Q: What does DFT-r2SCAN give for a single B atom inserted into amorphous MoN (mean over cells) (remark: not checked against measurements; the chain of hops may not join up in DFT; a learned potential made the glass)?
A: The zero-point correction to the activation energy of diffusion is -0.05 eV.

Q: What does DFT-r2SCAN give for a single O atom inserted into amorphous Ta₄N₅ (mean over cells) (remark: not checked against measurements; a most stable site has a host atom moved to another place, and a lower one may have been missed; a lower path may have been missed; a learned potential made the glass)?
A: The zero-point correction to the activation energy of diffusion is 0.00 eV.

Q: What does DFT-r2SCAN give for a single F atom inserted into amorphous Mo₂C (mean over cells) (remark: not checked against measurements; a most stable site has a host atom moved to another place, and a lower one may have been missed; an unconverged hop may be higher; a site's energy may be too low, if the glass itself settled; a learned potential made the glass)?
A: The zero-point correction to the activation energy of diffusion is 0.00 eV.

Task: estimate the DFT-r2SCAN result for a single O atom inserted into amorphous MoN (mean over cells) (remark: not checked against measurements; a most stable site has a host atom moved to another place, and a lower one may have been missed; an unconverged hop may be higher; leaves out a cell with no converged saddle; a learned potential made the glass).
Answer: zero-point correction to the activation energy of diffusion -0.02 eV